Computed values

We ran r²SCAN on Pd8AgAs2 in Cm and found that its states at the Fermi level per eV per atom of its element (Pd 4d) is 0.34, its states at the Fermi level per eV per atom of its element (Ag 4d) is 0.090, its states at the Fermi level per eV per atom of its element (As 4s) is 0.097 and its states at the Fermi level per eV per atom of its element (As 4p) is 0.42.
When CoPd12Sn3 in P4/mmm is calculated with r²SCAN, the states at the Fermi level per eV per atom of its element (Co 3d) is 0.34, the states at the Fermi level per eV per atom of its element (Pd 4d) is 0.43, the states at the Fermi level per eV per atom of its element (Sn 5s) is 0.083 and the states at the Fermi level per eV per atom of its element (Sn 5p) is 0.17.
When Ag2ZnGa5 in C2/m is calculated with r²SCAN, the states at the Fermi level per eV per atom of its element (Ag 4d) is 0.061, the states at the Fermi level per eV per atom of its element (Zn 3d) is 0.010, the states at the Fermi level per eV per atom of its element (Ga 4s) is 0.094 and the states at the Fermi level per eV per atom of its element (Ga 4p) is 0.28.
When La3Ir2PtZn3 in P-62m is calculated with r²SCAN, the states at the Fermi level per eV per atom of its element (La 5d) is 0.71, the states at the Fermi level per eV per atom of its element (La 4f) is 0.089, the states at the Fermi level per eV per atom of its element (Ir 5d) is 0.28, the states at the Fermi level per eV per atom of its element (Pt 5d) is 0.14 and the states at the Fermi level per eV per atom of its element (Zn 3d) is 0.007.
We ran r²SCAN on ScNi2Sb2 in P4/nmm and found that its states at the Fermi level per eV per atom of its element (Sc 3d) is 0.55, its states at the Fermi level per eV per atom of its element (Ni 3d) is 0.50, its states at the Fermi level per eV per atom of its element (Sb 5s) is 0.050 and its states at the Fermi level per eV per atom of its element (Sb 5p) is 0.29.
When LaTe2 in Pma2 is calculated with r2SCAN+rVV10, the states at the Fermi level per eV per atom of its element (La 5d) is 0.084, the states at the Fermi level per eV per atom of its element (La 4f) is 0.021, the states at the Fermi level per eV per atom of its element (Te 5s) is 0.005 and the states at the Fermi level per eV per atom of its element (Te 5p) is 0.075.
When Ti3PtAl2C in Fd-3m is calculated with r²SCAN, the states at the Fermi level per eV per atom of its element (Ti 3d) is 1.38, the states at the Fermi level per eV per atom of its element (Pt 5d) is 0.28, the states at the Fermi level per eV per atom of its element (Al 3p) is 0.49 and the states at the Fermi level per eV per atom of its element (C 2p) is 0.059.
When Au8Al2Ge in C2/m is calculated with r²SCAN, the states at the Fermi level per eV per atom of its element (Au 5d) is 0.075, the states at the Fermi level per eV per atom of its element (Al 3p) is 0.28, the states at the Fermi level per eV per atom of its element (Ge 4s) is 0.090 and the states at the Fermi level per eV per atom of its element (Ge 4p) is 0.43.
When Ba2SbO4 in I4/mmm is calculated with r²SCAN, the states at the Fermi level per eV per atom of its element (Ba 5d) is 0.015, the states at the Fermi level per eV per atom of its element (Sb 5s) is 0.21, the states at the Fermi level per eV per atom of its element (Sb 5p) is 0.062 and the states at the Fermi level per eV per atom of its element (O 2p) is 0.071.
We ran r²SCAN on TaMnRuGa in F-43m and found that its states at the Fermi level per eV per atom of its element (Ta 5d) is 0.37, its states at the Fermi level per eV per atom of its element (Mn 3d) is 0.79, its states at the Fermi level per eV per atom of its element (Ru 4d) is 0.47, its states at the Fermi level per eV per atom of its element (Ga 4s) is 0.017 and its states at the Fermi level per eV per atom of its element (Ga 4p) is 0.15.
When HfZrNiP in P21/m is calculated with r²SCAN, the states at the Fermi level per eV per atom of its element (Hf 5d) is 0.71, the states at the Fermi level per eV per atom of its element (Zr 4d) is 0.96, the states at the Fermi level per eV per atom of its element (Ni 3d) is 0.52 and the states at the Fermi level per eV per atom of its element (P 3p) is 0.086.
We ran r²SCAN on CoCu2Al8 in C2/m and found that its states at the Fermi level per eV per atom of its element (Co 3d) is 0.31, its states at the Fermi level per eV per atom of its element (Cu 3d) is 0.068 and its states at the Fermi level per eV per atom of its element (Al 3p) is 0.17.